DFT results

| formula | system | functional | mean strain-clamped static permittivity, electronic plus ionic | static dielectric constant along the long a axis at fixed strain | static dielectric constant along b at fixed strain | εc at fixed strain (static, polar axis) |
|---|---|---|---|---|---|---|
| Pca2₁ HfO2 with Gd on 6.25% and Ta on 6.25% of the cation sites | cell and ions relaxed to zero stress, single Hf28Gd2Ta2O64 SQS cell | PBEsol | 23.2 | 20.7 | 25.9 | 23.1 |